First-principles data

Formula, Symmetry, Case, Theory, Remark, Ionization potential [eV], experimental value
Cd3MgO6Zn2 (10-10) surface, "P31m, trigonal", 10.1 Å film, r²SCAN, -, 5.9, -
Pb2STe, R-3m, "(11-20) surface, 8.9 Å film", LAK, -, 4.8, -
Hf2MgO5 (001) surface, "Cmcm, orthorhombic", 15.5 Å film, r²SCAN, -, 5.6, -
hexagonal La2O2S (11-20) surface, -, 4.1 Å film, PBE+D3, -, 4.5, -
K4P2Zn (11-20) surface, "R-3m, rhombohedral", 8.4 Å film, GGA-PBE, -, 2.2, -
Ga6S2Se3Te, "Cm, monoclinic", "ultrathin sheet, 2 layers", LDA, doubtful, 5.8, -
ordered Mg0.75Zn0.25O (010) surface, "C2/m, monoclinic", 7.6 Å film, GGA-PBE, -, 4.6, -
α-cristobalite SiO2, P41212, "(001) surface, 5.3 Å film", PBE0@PBE, -, 9.8, SiO2 (amorphous): ionisation energy = 9.4 eV
HfO2 (100) surface, "Pca2_1, orthorhombic", 10.4 Å film, HSE06@PBE, -, 8.3, -
O3SbTi (11-20) surface, "R3m, rhombohedral", 5.6 Å film, r²SCAN, -, 3.9, -
GeSi5, P3m1, "(11-20) surface, 7.8 Å film, hydrogen-capped", optB88-vdW, -, 5.0, -
β-PbO, Pbcm, "sheet, 2 layers", rev-vdW-DF2, -, 4.9, -
wurtzite InSb (10-10) surface, "P6_3mc, hexagonal", 4.0 Å film, HSE06, -, 5.2, InSb (F-43m): ionisation energy = 4.8 eV (photoemission threshold)
Sb2Te3, "Pnma, orthorhombic", "ultrathin sheet, 2 layers", LDA, -, 4.9, -
MgO3Zr (11-20) surface, "R3c, rhombohedral", 8.0 Å film, HSE06@PBE, -, 7.8, -
1T-HfS2, -, "ultrathin sheet, 5 layers", GGA-PBEsol, -, 6.4, -
2H-AlN (10-10) surface, -, 5.4 Å film, GGA-PBE, -, 5.7, "AlN (P63mc): ionisation energy = 9.5 eV (air-exposed epitaxial film, unchanged after sputter and anneal, synchrotron ARUPS)"
S2SeTeZn4 (010) surface, "Cm, monoclinic", 10.1 Å film, LDA, -, 5.7, -
Al2CS, R3m, "(11-20) surface, 5.2 Å film", HSE06, -, 4.9, -
BiGeSbTe4, -, ultrathin sheet, LDA, doubtful, 5.3, -
CaI2 (001) surface, "Pnnm, orthorhombic", 13.7 Å film, PBEsol+D3(BJ), -, 6.0, -
Ga2GeTe (11-20) surface, "R3m, rhombohedral", 4.2 Å film, r²SCAN+D3(BJ), -, 5.2, -
alpha-quartz GeO2 (0001) surface, -, 11.2 Å film, GGA-PBE, -, 8.2, -
Al3As2Bi (100) surface, "I-4m2, tetragonal", 4.2 Å film, GGA-PBEsol, -, 4.6, -